Simulation summary

Compound	Space group	Case	Method	Remark	Result
Co3Ni	P-6m2	-0.5% biaxial strain in the (0001) plane	LDA	-	V/N 9.9 Å3/atom
Pt4Se	P-421c	-	HSE06	doubtful: it includes the strain energy of another functional's geometry	formation energy per atom 0.05 eV per atom
FeCo3Ni12	P4/mmm	-	v2-sregTM	-	electronic density of states near the Fermi level (within about 0.4 eV) 1.037 states/eV per atom; near-EF spin polarization -70.83 %; largest local magnetic moment (spin contribution) 2.889 μB
Co3BSn	Pm-3m	+2.25% shear strain between [001] and [110]	MACE-MPA-0 (machine-learned potential)	-	E_strained − E_unstrained 1.099 meV/atom; shear stress component 1.348 GPa
C3ClN	P21/m	at p = 3 GPa	rev-vdW-DF2	-	calculated bandgap energy 3.02 eV
V2MnAl	P42/mmc	on the lattice of V2MoAl	r²SCAN	-	electronic density of states near the Fermi level (within about 0.2 eV) 0.636 states/eV per atom
Co4Ni5Pt	Amm2	sheared by +3.6% between the [100] and [001] axes	EAM (force field)	-	E_strained − E_unstrained 4.850 meV/atom; shear stress component 3.849 GPa
NiB4	R-3m	-	PET-OMat-S (machine-learned potential)	-	C44 184.4 GPa; Poisson's ratio νH in the Hill approximation 0.237; longitudinal acoustic velocity (polycrystalline average) 9.804 km s⁻¹; transverse wave speed cT in a polycrystalline solid 5.759 km s⁻¹; Debye temperature from elastic constants 979.9 K
PtLi8	I4/mmm	-	PET-OMAD-S (machine-learned potential)	-	V/N 16.7 Å3/atom
CS2	P42/mnm	biaxially strained by +1.5% in the (001) plane	r2SCAN+D3(BJ)	-	V/N 27.2 Å3/atom
Cs2NbO3F	I4mm	-	r²SCAN	-	formation energy per atom -2.78 eV per atom
ZnHgSSe	P3m1	-1.5% biaxial strain in the (10-10) plane	GW (G₀W₀@r2SCAN)	-	calculated minimum direct band gap 1.184 eV
Cd5Zn2S6Se	R3m	-3% uniaxial strain along [0001]	optPBE-vdW	-	calculated minimum direct band gap 1.138 eV
Kr	P63/mmc	-	r2SCAN+rVV10	-	hole effective mass mh* harmonically averaged over directions 1.932 m0
Hf3ZnO	Cmcm	on the lattice of Hf3NiO	HISS	-	electronic density of states near the Fermi level (within about 0.2 eV) 0.357 states/eV per atom
V3WFe2	P4/mmm	-	MACE-MPA-0 (machine-learned potential)	-	modulus of rigidity (Hill average) 79.78 GPa; Hill Young's modulus EH 215.2 GPa; C11 336.0 GPa; C12 201.7 GPa; C13 181.1 GPa; C33 337.3 GPa